First-principles data

BiAsO3 [R3c]
functional: PBE0
calculated minimum vertical gap between the valence and conduction bands: 4.31 eV
mass density: 5.66 g/cm³
decomposition energy (negative if stable): 110 meV atom⁻¹

MgSn3Te4 (magnesium tin telluride) [R3m]
functional: HSE
calculated minimum vertical gap between the valence and conduction bands: 1.12 eV

Tl2Ag2Mo9Se11 [C2/c]
functional: HSE
calculated minimum vertical gap between the valence and conduction bands: 1.48 eV
mass density: 7.40 g/cm³
decomposition energy (negative if stable): 9 meV atom⁻¹

Ca6GeO8 [Fm-3m]
functional: HSE
calculated minimum vertical gap between the valence and conduction bands: 4.38 eV

alpha-AlF3 [R-3c]
functional: HSE
calculated minimum vertical gap between the valence and conduction bands: 10.52 eV
measured: band gap = 11.0 eV (approximate value)

TlYCdTe3 [Cmcm]
functional: HSE
calculated minimum vertical gap between the valence and conduction bands: 2.31 eV
calculated band gap with SOC: 1.64 eV

LiAlP2S6 [R3]
functional: HSE06+D3
calculated minimum vertical gap between the valence and conduction bands: 3.72 eV
mass density: 2.59 g/cm³
decomposition energy (negative if stable): -28 meV atom⁻¹

Cd2Sn2GeTe3Se2 [R3m]
functional: r2SCANh
calculated minimum vertical gap between the valence and conduction bands: 1.33 eV
calculated band gap with SOC: 1.12 eV
mass density: 5.86 g/cm³
decomposition energy (negative if stable): 46 meV atom⁻¹

Cs2NaNi3RhTe6 [R-3m]
functional: HSE
calculated minimum vertical gap between the valence and conduction bands: 1.21 eV

Sr4Ga8Ge15 (strontium gallium germanide) [R3]
functional: HSE
calculated minimum vertical gap between the valence and conduction bands: 0.76 eV

Na3Sc2V3O12 garnet
functional: HSE
calculated minimum vertical gap between the valence and conduction bands: 4.80 eV

Bi(IO3)(SO4) [P21/c]
functional: r2SCAN+rVV10
calculated minimum vertical gap between the valence and conduction bands: 3.68 eV